Computed values

MnNi5 [P-62m, No. 189]; r2SCAN; wavelength of the dip in R(λ): 460 nm; reflectivity at the dip: 54 %
LaScAu [P4/nmm, No. 129]; r2SCAN; wavelength of the dip in R(λ): 420 nm; reflectivity at the dip: 43 %
anti-PbO-type CoSe; r2SCAN+rVV10; wavelength of the dip in R(λ): 500 nm; reflectivity at the dip: 33 %
ScTiCuGa [F-43m, No. 216]; r2SCAN; wavelength of the dip in R(λ): 540 nm; reflectivity at the dip: 39 %
Sc4SiN3 [P63/mmc, No. 194]; r2SCAN; wavelength of the dip in R(λ): 500 nm; reflectivity at the dip: 32 %
La3Pt2Cu4 [C2/m, No. 12]; r2SCAN; wavelength of the dip in R(λ): 600 nm; reflectivity at the dip: 40 %
Ca2HfNbAs4 [P2/m, No. 10]; r2SCAN; wavelength of the dip in R(λ): 480 nm; reflectivity at the dip: 32 %
PdZr3S6 [R-3, No. 148]; r2SCAN; wavelength of the dip in R(λ): 600 nm; reflectivity at the dip: 26 %
LaYRu2Zn [Imm2, No. 44]; r2SCAN; wavelength of the dip in R(λ): 570 nm; reflectivity at the dip: 51 %
RuRh [P-3m1, No. 164]; r2SCAN; wavelength of the dip in R(λ): 670 nm; reflectivity at the dip: 69 %
CaRhAs2 [P4/nmm, No. 129]; r2SCAN; wavelength of the dip in R(λ): 400 nm; reflectivity at the dip: 39 %
TiAuIn [P63/mmc]; r2SCAN; wavelength of the dip in R(λ): 540 nm; reflectivity at the dip: 43 %
CaYZn [I4mm]; r2SCAN; wavelength of the dip in R(λ): 410 nm; reflectivity at the dip: 39 %
Y3Zn2Ga9 [Immm, No. 71]; r2SCAN; wavelength of the dip in R(λ): 430 nm; reflectivity at the dip: 61 %
Ru6GaAl5 [Immm]; r2SCAN; wavelength of the dip in R(λ): 540 nm; reflectivity at the dip: 22 %
Sc6Al2ON [Fm-3m, No. 225]; r2SCAN; wavelength of the dip in R(λ): 580 nm; reflectivity at the dip: 52 %